DFT results

Compound & Space group & Theory & Remark & Result \\
\hline
Sn$_2$CAs$_4$ & Aea2, orthorhombic & PET-OMat-S (machine-learned potential) & - & Voigt–Reuss–Hill shear modulus 4.82 GPa; Young's modulus E in the Hill approximation 13.40 GPa; ν$_H$ 0.390; polycrystalline P-wave velocity 2.422 km/s; v$_t$ (polycrystal) 1.029 km/s; Debye temperature from elastic wave velocities 113.2 K \\
ordered Hg$_{0.25}$Zn$_{0.75}$Se$_{0.25}$Te$_{0.25}$S$_{0.5}$ & Pmm2, orthorhombic & Stillinger-Weber (force field) & - & Voigt–Reuss–Hill shear modulus 29.40 GPa; Young's modulus E in the Hill approximation 78.56 GPa; Γ-point frequency of the computational cell's topmost phonon branch 429.5 cm-1; enthalpy of mixing ΔH$_{mix}$ from the Pmm2 end members HgZn$_3$SeTe$_3$ and HgZn$_3$SeS$_3$ 9.613 meV/atom; ν$_H$ 0.336; polycrystalline P-wave velocity 4.527 km/s \\
SrGeS$_2$ & R-3m, rhombohedral & PET-OMat-S (machine-learned potential) & - & Voigt–Reuss–Hill shear modulus 33.77 GPa; Young's modulus E in the Hill approximation 84.03 GPa; elastic stiffness c11 93.76 GPa; elastic stiffness c12 27.90 GPa; elastic stiffness c13 39.60 GPa; elastic stiffness c33 91.91 GPa \\
Mn$_4$ZnSSeTe$_3$ & Cm, monoclinic & MACE-MPA-0 (machine-learned potential) & not the ground state & Voigt–Reuss–Hill shear modulus 15.59 GPa; Young's modulus E in the Hill approximation 41.61 GPa; ν$_H$ 0.335; polycrystalline P-wave velocity 3.731 km/s; v$_t$ (polycrystal) 1.859 km/s; Debye temperature from elastic wave velocities 202.9 K \\